Calculated properties

r2SCAN+U run on Rb5LiNiSi2O8 (space group #15) finished: √⟨u²⟩ per Cartesian component for Rb at 298 K = 0.151 Å, √⟨u²⟩ per Cartesian component for Li at 298 K = 0.124 Å, √⟨u²⟩ per Cartesian component for Ni at 298 K = 0.102 Å, √⟨u²⟩ per Cartesian component for Si at 298 K = 0.101 Å, √⟨u²⟩ per Cartesian component for O at 298 K = 0.125 Å
r2SCAN meta-GGA run on Sr3Al3Ge2SbO14 (space group #150) finished: √⟨u²⟩ per Cartesian component for Sr at 298 K = 0.084 Å, √⟨u²⟩ per Cartesian component for Al at 298 K = 0.072 Å, √⟨u²⟩ per Cartesian component for Ge at 298 K = 0.071 Å, √⟨u²⟩ per Cartesian component for Sb at 298 K = 0.063 Å, √⟨u²⟩ per Cartesian component for O at 298 K = 0.093 Å
r2SCAN+rVV10 run on BaTeS3 (space group #62) finished: √⟨u²⟩ per Cartesian component for Ba at 298 K = 0.131 Å, √⟨u²⟩ per Cartesian component for Te at 298 K = 0.108 Å, √⟨u²⟩ per Cartesian component for S at 298 K = 0.134 Å
r2SCAN meta-GGA run on CaCu3Ga2Ta2O12 (space group #201) finished: √⟨u²⟩ per Cartesian component for Ca at 298 K = 0.088 Å, √⟨u²⟩ per Cartesian component for Cu at 298 K = 0.067 Å, √⟨u²⟩ per Cartesian component for Ga at 298 K = 0.059 Å, √⟨u²⟩ per Cartesian component for Ta at 298 K = 0.053 Å, √⟨u²⟩ per Cartesian component for O at 298 K = 0.071 Å
r2SCAN meta-GGA run on samarium gallium oxide (Sm3GaO6) (space group #36) finished: √⟨u²⟩ per Cartesian component for Sm at 298 K = 0.066 Å, √⟨u²⟩ per Cartesian component for Ga at 298 K = 0.068 Å, √⟨u²⟩ per Cartesian component for O at 298 K = 0.079 Å
r2SCAN meta-GGA run on dysprosium gold antimonide (Dy3Au3Sb4) (space group #220) finished: √⟨u²⟩ per Cartesian component for Dy at 298 K = 0.094 Å, √⟨u²⟩ per Cartesian component for Au at 298 K = 0.095 Å, √⟨u²⟩ per Cartesian component for Sb at 298 K = 0.084 Å
r2SCAN meta-GGA run on yttrium niobium oxide (Y5Nb2O12) (space group #12) finished: √⟨u²⟩ per Cartesian component for Y at 298 K = 0.066 Å, √⟨u²⟩ per Cartesian component for Nb at 298 K = 0.068 Å, √⟨u²⟩ per Cartesian component for O at 298 K = 0.078 Å
r2SCAN meta-GGA run on Sm2O2Te (space group I4/mmm) finished: √⟨u²⟩ per Cartesian component for Sm at 298 K = 0.074 Å, √⟨u²⟩ per Cartesian component for O at 298 K = 0.080 Å, √⟨u²⟩ per Cartesian component for Te at 298 K = 0.107 Å
r2SCAN meta-GGA run on barium chromium arsenide (BaCr2As2) (space group #139) finished: √⟨u²⟩ per Cartesian component for Ba at 298 K = 0.104 Å, √⟨u²⟩ per Cartesian component for Cr at 298 K = 0.097 Å, √⟨u²⟩ per Cartesian component for As at 298 K = 0.097 Å
r2SCAN+rVV10 run on AlSb (aluminium antimonide) finished: √⟨u²⟩ per Cartesian component for Al at 298 K = 0.104 Å, √⟨u²⟩ per Cartesian component for Sb at 298 K = 0.097 Å
r2SCAN meta-GGA run on Li2AgSbS4 (space group #82) finished: √⟨u²⟩ per Cartesian component for Li at 298 K = 0.162 Å, √⟨u²⟩ per Cartesian component for Ag at 298 K = 0.177 Å, √⟨u²⟩ per Cartesian component for Sb at 298 K = 0.112 Å, √⟨u²⟩ per Cartesian component for S at 298 K = 0.133 Å
r2SCAN meta-GGA run on magnesium indium rhodium oxide (MgInRhO4) (space group #91) finished: √⟨u²⟩ per Cartesian component for Mg at 298 K = 0.074 Å, √⟨u²⟩ per Cartesian component for In at 298 K = 0.069 Å, √⟨u²⟩ per Cartesian component for Rh at 298 K = 0.056 Å, √⟨u²⟩ per Cartesian component for O at 298 K = 0.074 Å
r2SCAN meta-GGA run on manganese titanium selenide (Mn3TiSe6) (space group #146) finished: √⟨u²⟩ per Cartesian component for Mn at 298 K = 0.105 Å, √⟨u²⟩ per Cartesian component for Ti at 298 K = 0.116 Å, √⟨u²⟩ per Cartesian component for Se at 298 K = 0.106 Å
r2SCAN+rVV10 run on barium gallium arsenide (BaGa2As2) (space group #14) finished: √⟨u²⟩ per Cartesian component for Ba at 298 K = 0.113 Å, √⟨u²⟩ per Cartesian component for Ga at 298 K = 0.100 Å, √⟨u²⟩ per Cartesian component for As at 298 K = 0.098 Å
r2SCAN+U run on CrAsO4 (chromic arsenate) (space group #62) finished: √⟨u²⟩ per Cartesian component for Cr at 298 K = 0.061 Å, √⟨u²⟩ per Cartesian component for As at 298 K = 0.060 Å, √⟨u²⟩ per Cartesian component for O at 298 K = 0.078 Å
r2SCAN+rVV10 run on AlPSe (space group C2/m) finished: √⟨u²⟩ per Cartesian component for Al at 298 K = 0.123 Å, √⟨u²⟩ per Cartesian component for P at 298 K = 0.132 Å, √⟨u²⟩ per Cartesian component for Se at 298 K = 0.123 Å
r2SCAN+rVV10 run on gold aluminum selenide (AuAlSe2) (space group #72) finished: √⟨u²⟩ per Cartesian component for Au at 298 K = 0.136 Å, √⟨u²⟩ per Cartesian component for Al at 298 K = 0.116 Å, √⟨u²⟩ per Cartesian component for Se at 298 K = 0.117 Å
r2SCAN meta-GGA run on La3Ga5O12 (lanthanum gallium garnet) (space group #230) finished: √⟨u²⟩ per Cartesian component for La at 298 K = 0.066 Å, √⟨u²⟩ per Cartesian component for Ga at 298 K = 0.064 Å, √⟨u²⟩ per Cartesian component for O at 298 K = 0.074 Å
r2SCAN meta-GGA run on Sr3In2Ge3O12 garnet finished: √⟨u²⟩ per Cartesian component for Sr at 298 K = 0.076 Å, √⟨u²⟩ per Cartesian component for In at 298 K = 0.066 Å, √⟨u²⟩ per Cartesian component for Ge at 298 K = 0.062 Å, √⟨u²⟩ per Cartesian component for O at 298 K = 0.079 Å
r2SCAN meta-GGA run on rubidium sodium aluminum fluoride (Rb2NaAl3F12) (space group #11) finished: √⟨u²⟩ per Cartesian component for Rb at 298 K = 0.149 Å, √⟨u²⟩ per Cartesian component for Na at 298 K = 0.112 Å, √⟨u²⟩ per Cartesian component for Al at 298 K = 0.082 Å, √⟨u²⟩ per Cartesian component for F at 298 K = 0.119 Å
r2SCAN meta-GGA run on intermetallic SrZn2 (space group #74) finished: √⟨u²⟩ per Cartesian component for Sr at 298 K = 0.119 Å, √⟨u²⟩ per Cartesian component for Zn at 298 K = 0.126 Å
r2SCAN meta-GGA run on NdNiAl (space group P-62m) finished: √⟨u²⟩ per Cartesian component for Nd at 298 K = 0.087 Å, √⟨u²⟩ per Cartesian component for Ni at 298 K = 0.102 Å, √⟨u²⟩ per Cartesian component for Al at 298 K = 0.090 Å
r2SCAN meta-GGA run on Rh2O3(III)-type diindium trioxide finished: √⟨u²⟩ per Cartesian component for In at 298 K = 0.064 Å, √⟨u²⟩ per Cartesian component for O at 298 K = 0.074 Å
r2SCAN+rVV10 run on Rb2Te2 (space group P-62m) finished: √⟨u²⟩ per Cartesian component for Rb at 298 K = 0.179 Å, √⟨u²⟩ per Cartesian component for Te at 298 K = 0.177 Å